surface reaction MoO2F2(ads) + BH2(ads) → MoO2F(ads) + BH2F(ads) on Mo(110) by harmonic transition-state theory on rev-vdW-DF2 (remark: this method missed its lab check on barriers; the saddle is only one stage's, and another may be higher; DFT didn't follow the whole path) -> log10 of the forward rate constant in s⁻¹ (200 °C, per site at unit coverages) 4.2, log10 of the forward rate constant in s⁻¹ (300 °C, per site at unit coverages) 5.6, log10 of the forward rate constant in s⁻¹ (400 °C, per site at unit coverages) 6.6, log10 of the backward rate constant in s⁻¹ (300 °C, per site at unit coverages) 5.8
parallel bilayer of WS2 with its upper layer shifted 1/6 of the cell's long diagonal from AbA AbA stacking, under a vertical pressure of 8 GPa, sites lettered from the bottom, anions in capitals, AbA BcB is at 1/3 by r2SCAN+rVV10 (remark: not checked against measurements) -> energy (enthalpy) relative to AbA BcB stacking 177.12 meV per unit cell, interlayer spacing between the facing atomic planes 2.927 Å, electrostatic potential step (vacuum above minus below) -29.8 mV
dissociative ionization of gas-phase SiBr3 by electron impact to give SiBr2⁺ + Br + 2e⁻ by PBE0-D3(BJ)//ωB97X-D3(BJ) (remark: not checked against measurements) -> thermochemical threshold energy at 0 K 11.47 eV
amorphous In-Ga-Zn-O (In:Ga:Zn = 2:1:1), O atom (bonded to 1 In, 1 Ga and 1 Zn; to 2 In and 1 Zn without the defect; 2.56 Å from the defect) at an O vacancy holding one H (charge -1; as H on metal; the missing O was bonded to 3 In and 1 Zn; nearest metals Zn at 1.9 Å, In at 2.2 Å, In at 2.2 Å, In at 2.8 Å and Zn at 3.5 Å) by r2SCAN meta-GGA (remark: not checked against measurements; a learned potential made the glass; it may ionize in a larger cell; metals trap two of the electrons, and in HSE06 such forms are almost never as stable as charge +1; without the cell's charged background, about 0.2 eV higher per unit of positive charge; with the core hole its sign may differ) -> initial-state O 1s binding-energy shift (relative to its element's mean in the defect-free film) -0.25 eV, initial-state O 1s binding-energy shift (relative to the same atom without the defect) -0.04 eV
Sc-doped layered hexagonal GaN (33.3% of cation sites, layers held flat), clamped to the wurtzite phase's (0001) plane at -3% biaxial strain, one quasi-random Ga32Sc16N48 cell by GGA-PBEsol (remark: not checked against measurements) -> energy relative to the wurtzite film 475.8 meV per formula unit
diamond-cubic Ge, substitutional oxygen atom, at the measured lattice, charge -2, Cs symmetry, local vibrational mode: the highest of 2, an asymmetric Ge-O-Ge stretch by HSE06 hybrid DFT -> harmonic wavenumber (64-site cell, one k-point) 695 cm-1
B–O bond cleavage in B(OH)2-OSi(OH)3 (a borosilicate glass cluster model) by H3PO4 in aqueous solution, 3 further explicit waters, etchant at 1 mol/L, associative path by LC-ωPBE-D3(BJ)/SMD//B3LYP-D4 (remark: this method missed its lab check) -> Gibbs energy of the reactant complex relative to the separated reactants (25 °C) 21.7 kJ/mol, Gibbs energy of the first transition state relative to the separated reactants (B-O forms, 25 °C) 38.3 kJ/mol, Gibbs energy of the intermediate relative to the separated reactants (adduct, 25 °C) 26.5 kJ/mol, Gibbs energy of the second transition state relative to the separated reactants (B-O breaks and H transfer, 25 °C) 48.9 kJ/mol, Gibbs energy of the product complex relative to the separated reactants (25 °C) 27.6 kJ/mol
ZrO2 in the tetragonal P42/nmc structure with Gd replacing 6.25% of the cations, charge-balanced by vacancies on 1.56% of the O sites, clamped to the polar phase's (001) plane at +1% biaxial strain, in its own lowest orientation, one quasi-random Zr30Gd2O63 cell by HSE06 on r2SCAN+rVV10 geometries (remark: not checked against measurements; 4f levels left out) -> highest filled level relative to the polar Pca21 film's (aligned at the anions) -0.10 eV, lowest empty level relative to the polar Pca21 film's (aligned at the anions) 0.45 eV
NH3-induced splitting of Si(OSiH3)(OH)2-OSiH3 (SiO2 model cluster) at its Si–O bond under aqueous conditions, 3 further explicit waters, etchant at 1 mol/L, associative path by PBE0-D3(BJ)/SMD//B3LYP-D4 (remark: this method missed its lab check) -> Gibbs energy barrier at 25 °C (largest rise from the reactants or any minimum reached first) 120.3 kJ/mol, log10 of the Eyring rate per bond in s⁻¹ (25 °C, 1 mol/L of etchant) -8.3
first transition state encountered when liquid water cleaves the Si-O bond of Si(OH)3-OSiF3 (a cluster representing SiO2), 3 further explicit waters, in pure water, associative path; at this point: Si-O forms by ωB97M-V/SMD//B3LYP-D4 -> Si-O Wiberg bond order (bond to the leaving group) 0.59, intrinsic atomic orbital charge on the central Si 1.92 e, intrinsic atomic orbital charge on the leaving O -1.02 e, Si-O Wiberg bond order (forming bond) 0.21
a-In-Zn-O (cation ratio In:Zn = 1:1), O atom (neighbours Zn at 1.90 Å (which has 4 O), Zn at 1.96 Å (4 O), In at 2.18 Å (5 O), In at 2.44 Å (6 O); 1.56 Å from the defect) at an O vacancy (charge +2; the missing O was bonded to 3 In and 2 Zn; nearest metals In at 2.0 Å, In at 2.4 Å, Zn at 2.5 Å, Zn at 2.7 Å and In at 2.7 Å) by r2SCAN with half a core hole (remark: such values missed their lab check; a learned potential made the glass) -> shift of the onset of the O K-edge absorption (relative to the same atom without the defect) -0.42 eV, shift of the centroid of the O K-edge absorption (relative to the same atom without the defect) -0.23 eV
ZnGaInO4 in #10, nitrogen replacing oxygen, with its cations ordered, in its lowest form at each charge by HSE06 hybrid DFT (remark: the supercell may bias an open shell's anisotropy; not checked against measurements) -> lowest principal value of the elastic dipole (positive if it expands the crystal) (charge 0) 1.5 eV, middle principal value of the elastic dipole (positive if it expands the crystal) (charge 0) 2.2 eV, highest principal value of the elastic dipole (positive if it expands the crystal) (charge 0) 3.5 eV
Cu adatom on bare TiN(111), Ti-terminated by transition-state theory on r2SCAN+rVV10 with rev-vdW-DF2's prefactor (remark: this method missed its lab check on barriers; the program warned about an electronic state; the slab's magnetism may be an artefact) -> rate per path of hopping in the easiest direction (25 °C) 2.4e+10 s⁻¹, rate per path of hopping in the easiest direction (100 °C) 5.6e+10 s⁻¹
diamond cubic Si, substitutional bromine atom, charge +1 by PBEsol (partly with r2SCAN force constants) + T-matrix (remark: not checked against measurements; rough, as its electronic state depends on the k-points) -> resonant phonon-scattering frequency 2.0 THz
amorphous In-Ga-Zn-O (In:Ga:Zn = 4:1:1), O atom (bonded to 3 In and 1 Ga; 3.51 Å from the defect) at interstitial H (charge +1; as a hydroxyl; nearest metals In at 2.6 Å, Zn at 2.6 Å, In at 2.7 Å, In at 2.8 Å and Ga at 3.2 Å) by r2SCAN meta-GGA (remark: not checked against measurements; a learned potential made the glass; without the cell's charged background, about 0.2 eV higher per unit of positive charge; with the core hole its sign may differ) -> initial-state O 1s binding-energy shift (relative to its element's mean in the defect-free film) 0.23 eV, initial-state O 1s binding-energy shift (relative to the same atom without the defect) 0.18 eV
bare Ru(0001) surface, reaction Hf(NO3)4 → HfN4O12* (with its ring open) at a full inhibitor layer of acetic acid (bound by AcOH → C2H3O2* + ½ H2; 7.6 per nm²), less one molecule per cell,, 1.57 nm² cell by optB88-vdW//r2SCAN+rVV10 (remark: not checked against measurements) -> reaction energy (from the separated reactants to the adsorbed products) -2.11 eV
bare Cu(111) surface relative to amorphous HfO2 with 6.7 OH nm⁻², initial uptake of tetrakis(dimethylamido)zirconium with no inhibitor, precursor at 10 Pa by transition-state theory on optB88-vdW//r2SCAN+rVV10 (no better than guessing on published processes) (remark: r2SCAN+rVV10 missed its lab check on sticking probabilities; first steps on ideal surfaces, not a film's selectivity; one patch of a glass that a learned potential made; this approach missed its lab check on selectivity; uptake on Cu(111) may be too high; uptake on HfO2 may be too high) -> log10 of the uptake rate on Cu(111) over that on HfO2 (150 °C) 0.0, log10 of the uptake rate on Cu(111) over that on HfO2 (250 °C) -0.1, log10 of the uptake rate on Cu(111) over that on HfO2 (350 °C) -0.9
amorphous In-Ga-Zn-O (In:Ga:Zn = 1:1:2), O atom (bonded to 2 In and 2 Zn; 3.90 Å from the defect) at interstitial H (charge -1; as H on metal; nearest metals Ga at 1.6 Å, Zn at 1.9 Å, Zn at 2.3 Å, In at 3.0 Å and Zn at 3.2 Å) by r2SCAN meta-GGA (remark: not checked against measurements; a learned potential made the glass; usually not the lowest form at this charge; includes a lasting rearrangement of the glass; without the cell's charged background, about 0.2 eV higher per unit of positive charge; with the core hole its sign may differ) -> initial-state O 1s binding-energy shift (relative to its element's mean in the defect-free film) 0.16 eV, initial-state O 1s binding-energy shift (relative to the same atom without the defect) -0.23 eV
CoSi in #198, (201) slab, outer planes as cut: Co/Co/Co/Si at depths of 0.0/0.4/0.6/0.8 Å by RPBE//rev-vdW-DF2 (remark: not checked against measurements) -> surface energy (at mid-range chemical potentials) 2.41 J/m²
amorphous In-Ga-Zn oxide (In:Ga:Zn = 5:1:6), O atom (bonded to 3 In and 1 Zn; to 4 In and 1 Zn without the defect; 1.99 Å from the defect) at an O vacancy (charge +2; the missing O was bonded to 4 In; nearest metals In at 1.7 Å, In at 2.1 Å, In at 2.3 Å, In at 2.5 Å and Zn at 3.2 Å) by LAK on r2SCAN geometries (remark: such values missed their lab check; a learned potential made the glass; includes a lasting rearrangement of the glass) -> quadrupole coupling C_Q of ¹⁷O 1.68 MHz
a free-standing (001) film of 8 cation layers cut from polar orthorhombic (Pca21) ZrO2, polar axis c, with 1 × (F⁻ added on the positive face and O replaced by F on the negative face) per 27 Å² cell by r2SCAN+rVV10 (remark: not checked against measurements) -> mean bond length in cation layer 7 (counted from the polarization's positive face) 2.149 Å, mean bond length in cation layer 8 (counted from the polarization's positive face) 2.101 Å
pyridine adsorbed on fluorinated rutile TiO2(110), with 5.2 terminal F and 5.2 bridging F per nm², coverage 0.87 per nm², intact by r2SCAN+rVV10 (remark: the surface is metastable, as it has a lower form) -> net Bader charge on the adsorbate 0.25 e, vacuum level shift on adsorption -1.66 eV
V_O + N near the interface of a-SiO2 on a-InGaZnO4 (model 2), 2.3 Å into the amorphous InGaZnO4 from interface 1 by r2SCAN meta-GGA (remark: one site in one model; the defect moves or rebonds away from this site; an unsure charge correction; a lower structure may be missing; not checked against measurements) -> binding energy (positive if bound) relative to a free N atom (Fermi level at the CBM of amorphous InGaZnO4) 3.26 eV
gaseous ScOCl, name: chlorooxoscandium by ωB97X-D3(BJ) -> harmonic wavenumber (mode 1 of 3 in ascending order) 129 cm-1, harmonic wavenumber (mode 2 of 3 in ascending order) 397 cm-1, harmonic wavenumber (mode 3 of 3 in ascending order) 1020 cm-1
gaseous AlMe2(NSi2H6), name: (disilylamido)dimethylaluminium by r2SCAN-D4//ωB97X-D3(BJ) (remark: not checked against measurements) -> adiabatic ionization energy 8.51 eV, adiabatic electron affinity 0.41 eV, anion vertical detachment energy 1.33 eV
solid Y(iPr-guan)3, molecular crystal, space group P-1, 2 formula units per primitive cell by r2SCAN+rVV10//rev-vdW-DF2 (remark: the same calculation in rev-vdW-DF2 missed its lab check on differences between like compounds) -> static sublimation energy (no vibrations) 159.4 kJ/mol, sublimation enthalpy at 298 K 155.9 kJ/mol
an isolated pair of neutral Ti and Sb atoms, lowest electronic state found, relative to the separate atoms by scalar-relativistic LDA (remark: not checked against measurements) -> interaction energy (0.25 Å apart) 11389.2 eV, interaction energy (0.3 Å apart) 7351.4 eV, interaction energy (0.35 Å apart) 4951.9 eV, interaction energy (0.4 Å apart) 3469.3 eV, interaction energy (0.45 Å apart) 2515.1 eV, interaction energy (0.5 Å apart) 1872.2 eV
(101) face of alpha-cristobalite SiO2 carrying 4.9 hydroxyls per square nanometre as single silanols, O atom (in C4H15HfN2O3Si; bonded to Si and Hf; accepting an H bond from O) of the adsorbed product of the step Hf-O-H* + SiH(NMe2)3 → Hf-O-SiH(NMe2)2* + HNMe2 (earlier: HfCl4 binds at O-H and loses Cl as HCl, then H2O replaces the grafted group's Cl with OH, releasing HCl (three times)), coverage 0.61 per nm² by r2SCAN ΔSCF on r2SCAN+rVV10 geometries (remark: not checked against measurements; the product may have lower forms) -> core-level O 1s binding-energy shift (relative to O bonded to 2 H in gaseous H2O) -3.13 eV, initial-state part of the O 1s shift (relative to O bonded to 2 H in gaseous H2O) -0.02 eV, final-state (screening) part of the O 1s shift (relative to O bonded to 2 H in gaseous H2O) -3.11 eV
amorphous-phase In2O3, O atom (bonded to 3 In; 3.33 Å from the defect) at an O vacancy (charge +2; the missing O was bonded to 3 In; nearest metals In at 2.5 Å, In at 2.7 Å, In at 2.8 Å, In at 2.9 Å and In at 3.6 Å) by HSE06 on r2SCAN geometries (remark: such values missed their lab check; a learned potential made the glass) -> quadrupole coupling C_Q of ¹⁷O 5.96 MHz
polar orthorhombic (Pca21) Hf0.5Zr0.5O2 with Mn on 6.25% of the cation sites and compensating vacancies on 3.12% of the O sites, stress-free, one quasi-random Hf15Zr15Mn2O62 cell by r2SCAN meta-GGA (remark: not checked against measurements) -> mean optical permittivity 4.83
O-site vacancy near the SiO2 (nitrided)/SiC (4H, polar faces) interface, 5.5 Å into the amorphous SiO2 from interface 1, the Si face, (0001), of 4H-SiC against nitrided SiO2, at a site bonded to 2 Si by HSE06 hybrid DFT (remark: one site in one model) -> net spin moment (charge state +2) 0.00 μB, shortest distance across the vacancy, Si-Si (charge state +2) 5.12 Å
first transition state in the aqueous oxidation of the Si-H bond of Si(SiH3)(NH2)(OH)-H (a cluster model of silicon with nitrogen) by H2O2, 3 further explicit waters, etchant at 1 mol/L, multistep oxidation; at this point: Si-O forms and H transfer by B3LYP-D4/C-PCM -> Si-H distance (bond to the leaving group) 1.480 Å, magnitude of the imaginary frequency 159 cm-1, Si-O distance (forming bond) 2.397 Å, angle between the forming bond and the bond to the leaving group 75 degrees